Computed values

bismuth indate in No. 62, biaxially strained by +3% in the (001) plane / PET-OMAD-S+D3(BJ) (machine-learned potential) / elastic strain energy 15.76 meV/atom / mean biaxial stress (tension positive) 6.070 GPa
MgCdZn2Te4 in Cm, +1.5% biaxial strain in the (001) plane / LDA / elastic strain energy 2.754 meV/atom / mean biaxial stress (tension positive) 0.972 GPa
Si<sub>2</sub>GeO<sub>6</sub> in No. 21, biaxially strained by -1% in the (010) plane / PBEsol / elastic strain energy 1.683 meV/atom / mean biaxial stress (tension positive) -1.760 GPa
hexagonal lanthanum bromide, +2.4% (0001) biaxial strain, out-of-plane dimension fixed / CHGNet 0.3.0 (machine-learned potential) / elastic strain energy 2.861 meV/atom / mean biaxial stress (tension positive) 0.536 GPa
HfNb2TiO8 in Cmm2, +3% biaxial strain in the (010) plane / MACE-MPA-0 (machine-learned potential) / elastic strain energy 26.15 meV/atom / mean biaxial stress (tension positive) 10.71 GPa
AlGaAsSb in No. 25, biaxially strained by -2% in the (001) plane / SevenNet-0+D3(BJ) (machine-learned potential) / elastic strain energy 4.313 meV/atom / mean biaxial stress (tension positive) -1.372 GPa
NbTiSr<sub>2</sub>O<sub>6</sub> in No. 123, +3% [110]/[001] shear strain / MACE-MPA-0 (machine-learned potential) / elastic strain energy 2.790 meV/atom / shearing stress 2.304 GPa
Al<sub>2</sub>LuYO<sub>6</sub> in No. 164, +1.6% (0001) biaxial strain, out-of-plane dimension fixed / MACE-MPA-0+D3(BJ) (machine-learned potential) / elastic strain energy 6.544 meV/atom / mean biaxial stress (tension positive) 5.518 GPa
CoNbSi in No. 189, +3.38% [0001]/[1-100] shear strain / PET-OMat-S (machine-learned potential) / elastic strain energy 6.393 meV/atom / shearing stress 4.484 GPa
Si<sub>2</sub>GeSn in No. 156, -0.75% axial strain in the [1-100] direction / PET-OMAD-S (machine-learned potential) / elastic strain energy 0.332 meV/atom / tension-positive uniaxial stress -0.632 GPa
TiSi<sub>2</sub>O<sub>6</sub> in No. 21, biaxially strained by +1.2% in the (100) plane / PET-MAD-S 1.6+D3(BJ) (machine-learned potential) / elastic strain energy 2.012 meV/atom / mean biaxial stress (tension positive) 1.785 GPa
Ge2SiN4 in I-42d, +2% biaxial strain in the (001) plane, other dimensions held / PBE / elastic strain energy 11.81 meV/atom / mean biaxial stress (tension positive) 8.446 GPa